Calculated properties

a single Al adatom on Au(111) under 1.5% of biaxial compression was studied in r2SCAN+rVV10, where its nearest Au neighbor distance in the transition-state geometry of the most favorable hop equals 2.43 Å, its Δz from the clean surface's topmost atom, at the saddle point of the hop with the lowest activation energy equals 1.78 Å, its Bader partial charge at the lowest-barrier hop's transition state equals 1.24 e and its magnitude of the Hirshfeld atomic spin population N↑ − N↓ of the adatom at the easiest hop's saddle point equals 0.00 μB.